First-principles data

r2SCAN+rVV10 gives a sheet of SnAt2 (two layers, turned 180°, At over At) a calculated minimum vertical band gap of 1.912 eV.